First-principles data

Compound & Space group & Case & experiment & Theory & Remark & Result \\
\hline
orthorhombic AlGa2Ir & Cmcm & - & - & r²SCAN & - & EFG Vzz (Ir) 20.7 ×10²¹ V/m²; electric field gradient asymmetry η at the iridium nucleus 0.56; Ir quadrupolar coupling magnitude 409 MHz; Ir NQR frequency ν_NQR (highest line) 215 MHz \\
K2Hg3IrO6 & C2/m & - & - & r²SCAN & - & Ir quadrupolar coupling magnitude 206 MHz; Ir NQR frequency ν_NQR (highest line) 110 MHz \\
tetragonal HoBiAs2O8 & I-4m2 & - & - & HSE06 & 4f levels left out & bandgap calculated with spin–orbit coupling (SOC) 4.17 eV; computed smallest direct gap including spin–orbit coupling (SOC) 4.24 eV \\
monoclinic HfAuKTe3 & P2_1/m & 197Au Mössbauer spectrum & - & r2SCAN+rVV10 & - & Au quadrupole splitting 0.55 mm/s; EFG Vzz (Au) 4.88 ×10²¹ V/m²; electric field gradient asymmetry η at the gold nucleus 0.65 \\
NaHgPO4 & Cmcm & holes & - & HSE06+SOC & - & Seebeck coefficient (1e+18 cm⁻³ doping, 900 K) 822 μV K⁻¹; Seebeck coefficient (1e+19 cm⁻³ doping, 900 K) 623 μV K⁻¹; Seebeck coefficient (1e+20 cm⁻³ doping, 900 K) 425 μV K⁻¹; Seebeck coefficient (1e+21 cm⁻³ doping, 900 K) 230 μV K⁻¹ \\
tetragonal CaB2C2 & I4/mcm & Gd substituting for Ca (Gd(Ca)), in the growth environment that most promotes this defect & - & r2SCAN with HSE06 band edges & further charges may be stable; Its formation energy is below zero at every Fermi level, so either the crystal takes up this defect in bulk, or a competing phase that would limit it isn't listed & formation energy (EF = Eg/2) -0.60 eV \\
monoclinic YSeO3F & P2_1/m & O-on-F antisite defect (O(F)) & - & r2SCAN with HSE06 band edges & - & (+/0) level relative to the valence band maximum 0.52 eV; (+/0) level's depth below the conduction band minimum 4.98 eV; (0/-) level relative to the valence band maximum 1.55 eV; (0/-) level's depth below the conduction band minimum 3.95 eV \\
tetragonal Pt4RhV5 & P4/mmm & - & - & r2SCAN+SOC & - & MAE density -0.56 MJ/m³; magnetocrystalline anisotropy energy -0.099 meV per magnetic atom \\
tetragonal Cu2CeLaO2S2 & P4mm & - & - & r²SCAN & - & minimum Ce–O interatomic distance 2.33 Å; minimum La–O interatomic distance 2.36 Å; minimum Cu–S interatomic distance 2.39 Å \\
double perovskite FeCoLa2O6 & P2_1/c & - & - & r2SCAN+U & - & on-site magnetic moment m_Co 0.23 μ_B; on-site magnetic moment m_Fe 3.91 μ_B \\
Sc3Ir & Pnma & - & - & r²SCAN & - & EFG Vzz (Ir) -21.9 ×10²¹ V/m²; electric field gradient asymmetry η at the iridium nucleus 0.99; Ir quadrupolar coupling magnitude 433 MHz; Ir NQR frequency ν_NQR (highest line) 249 MHz \\
monoclinic CrCoSe4 & P2/m & - & - & r2SCAN+SOC & - & μ_orb of Co (spins ∥ b) 0.027 μ_B; μ_orb of Cr (spins ∥ b) -0.011 μ_B; orbital contribution to the Co magnetic moment with spins oriented along [1 0 0.21] 0.024 μ_B; orbital contribution to the Cr magnetic moment with spins oriented along [1 0 0.21] -0.012 μ_B \\
La3AgGeS7 & P63 & electrons & - & r2SCAN+SOC & - & maximum S²σ/τ at 600 K 18 ×10¹⁰ W/(m K² s); maximum S²σ/τ at 900 K 23 ×10¹⁰ W/(m K² s) \\
orthorhombic C4H4N2O10V4Zn & Cmcm & - & - & r2SCAN+rVV10 shifted to the HSE06 gap & - & α_dir(589 nm) 19 per μm \\
Au2BiSb2 & R-3m & - & - & r2SCAN+rVV10 & - & EFG Vzz (Au) 21.6 ×10²¹ V/m²; electric field gradient asymmetry η at the gold nucleus 0.00; Au quadrupolar coupling magnitude 286 MHz; Au NQR frequency ν_NQR (highest line) 143 MHz \\
orthorhombic lead(II,IV) oxide (Pb3O4) & Pbam & - & - & HSE06+SOC & - & thermoelectric power of the undoped crystal at 900 K -8 μV K⁻¹ \\
vertical GaSe/BiTeBr heterostructure of monolayers & - & - & - & r2SCAN+rVV10 with HSE06 band edges & - & CBM of GaSe relative to BiTeBr 2.306 eV \\
P63/mmc V2AlC(0001) on P4/nmm BiOF(001) & - & - & - & r2SCAN+rVV10 with HSE06 band edges & this method failed a lab check: a barrier's change between two metals on one substrate & Schottky barrier height for electrons 0.60 eV \\
α-tin monoselenide & - & native Sn interstitial (Sn(i)) & - & DD-RSH-CAM & further charges may be stable & (2+/0) level relative to the valence band maximum 0.73 eV; (2+/0) level's depth below the conduction band minimum 0.24 eV \\
Ti2NiIrCu2Al2 & P-4m2 & - & - & r²SCAN & - & Ni quadrupolar coupling magnitude 0.260 MHz; Ni NQR frequency ν_NQR (highest line) 0.130 MHz; EFG Vzz (Ir) 1.46 ×10²¹ V/m²; electric field gradient asymmetry η at the iridium nucleus 0.00; Ir quadrupolar coupling magnitude 28.9 MHz; Ir NQR frequency ν_NQR (highest line) 14.4 MHz \\
monoclinic Ir2Ba2Ge2B & C2/m & - & - & r²SCAN & - & Ir quadrupolar coupling magnitude 159 MHz; Ir NQR frequency ν_NQR (highest line) 80.0 MHz \\
orthorhombic Mn4Mg3O7 & Immm & - & - & r²SCAN & - & Néel temperature 177 K; mean-field transition temperature TMF 286 K; asymptotic Curie temperature -521 K; bandwidth of the spin-wave dispersion 41 meV; maximum magnon velocity 16 km s⁻¹; minimum spin-wave velocity 5.4 km s⁻¹ \\
monoclinic Pu2MnCs2Se6 & C2/m & - & - & r2SCAN+rVV10 & - & Cs 5p orbital occupancy per atom 6.0; normalized first moment of the occupied Cs 5p projected density of states about the VBM -8.76 eV; Mn 3d orbital occupancy per atom 5.3; normalized first moment of the occupied Mn 3d projected density of states about the VBM -3.00 eV; Pu 6d orbital occupancy per atom 2.3; Pu 5f orbital occupancy per atom 5.1 \\
tetragonal Sc2Cu2Sr3O5S2 & I4/mmm & r²SCAN-relaxed geometry & band gap = 3.14 eV (undoped) & G₀W₀@HSE06 & - & computed band gap 3.66 eV \\
monoclinic dibarium trisilicate (Ba2Si3O8) & P2_1/c & - & - & r²SCAN & - & valence-band Fröhlich constant 18.3 \\
monoclinic TcRb2S3 & C2/m & - & - & r2SCAN+rVV10 & - & energy separation to the next valence band of the same spin 0.08 eV \\
hexagonal Al5Mo & P6_322 & - & - & r2SCAN+SOC & The undoped crystal's own electrons and holes change the coefficient by 10 μV/K or more up to 10²¹ per cm³ at 300 K, up to 10²¹ at 600 K and up to 10²¹ at 900 K, and the second set's often at heavier doping and lower temperature too. Those values, of which some even have their sign reversed, hang on the overlap, and on giving electrons and holes the same relaxation time. HSE06 gives these bands no gap & undoped c-axis Seebeck coefficient at room temperature -5 μV K⁻¹ \\
triclinic FeLa4Ge & P-1 & - & - & r²SCAN & - & DOS(EF) 0.81 per eV per atom; bare Sommerfeld coefficient 11.40 mJ/(mol K²) \\
orthorhombic SnScAuS3 & Pnma & - & - & r²SCAN & - & EFG Vzz (Au) -46.6 ×10²¹ V/m²; electric field gradient asymmetry η at the gold nucleus 0.00; Au quadrupolar coupling magnitude 616 MHz; Au NQR frequency ν_NQR (highest line) 308 MHz \\
monolayer BiOI on PtTe & - & - & - & r2SCAN+rVV10 with HSE06 band edges & this method failed a lab check: a barrier's change between two contacts, against spectra & Schottky barrier height for electrons -0.123 eV \\
ScTi2Mn9 & R-3m & - & - & r2SCAN+SOC & - & MAE density -1.37 MJ/m³; magnetocrystalline anisotropy energy -0.17 meV per magnetic atom \\
SC16 gallium arsenide & Pa-3 & valence-band holes & - & HSE06+SOC & - & (PF/τ)_max (300 K, abs(S) ≥ 100 μV/K) 3.3 ×10¹⁰ W/(m K² s); (PF/τ)_max (600 K, abs(S) ≥ 100 μV/K) 13 ×10¹⁰ W/(m K² s); (PF/τ)_max (900 K, abs(S) ≥ 100 μV/K) 29 ×10¹⁰ W/(m K² s) \\